With LDA, we obtain for Pd4GeGa (#187) a density of states within about 0.2 eV of the Fermi level of 0.425 states/eV per atom.
Calculations on ZrWN2 (#123) with PBEsol yield a density of states within about 0.2 eV of the Fermi level of 0.504 states/eV per atom and a mean Fermi velocity of 6.256 10⁵ m/s.
With RPBE, we obtain for Si3GeSn2 (#44) (-2% isotropic strain within the (001) plane) a density of states within about 0.2 eV of the Fermi level of 0.097 states/eV per atom.
With r2SCAN, we obtain for TiCuAl (#107) a density of states within about 0.2 eV of the Fermi level of 0.635 states/eV per atom and a mean Fermi velocity of 3.327 10⁵ m/s.